Simulation summary

Pb5Bi2Te8 in P-3m1, #164 by HSE -> calculated minimum direct energy gap 0.99 eV, calculated energy gap including spin-orbit interaction 0.09 eV, density 7.80 g/cm³, ΔE vs. competing phases 5 meV atom⁻¹
Bi2In2Se5 in P3m1, #156 by HSE -> calculated minimum direct energy gap 0.80 eV, calculated energy gap including spin-orbit interaction 0.19 eV
HoBi3Si6O18 in P3, #143, nonmagnetic calculation by r2SCANh (remark: 4f levels left out) -> calculated minimum direct energy gap 5.13 eV
Sc2Si2O7 in P-1, #2 by HSE -> calculated minimum direct energy gap 5.97 eV